Simulation summary

formula  space group  system  method  min[E_CB2(k) − E_CB1(k)] for k near the CBM (HSE06, up to 5 eV) [eV]
barium zincate  P3_121, No. 152  -  hybrid DFT (HSE06)  1.47
BaGeSiO5  Pna2_1, No. 33  carriers: electrons  hybrid DFT (HSE06)  0.70
Ba3SiO  Pnma, No. 62  carriers: electrons  hybrid DFT (HSE06)  0.13
ThTeS  Pnma  carriers: electrons  hybrid DFT (HSE06)  0.76
In3SbAsP  Cm, No. 8  carriers: electrons  hybrid DFT (HSE06)  1.74
grossite (calcium dialuminate)  -  -  hybrid DFT (HSE06)  2.50
Lu3YO6  Ia-3, No. 206  carriers: electrons  hybrid DFT (HSE06)  0.83
SbO(PO4)  C2/c, No. 15  -  hybrid DFT (HSE06)  2.58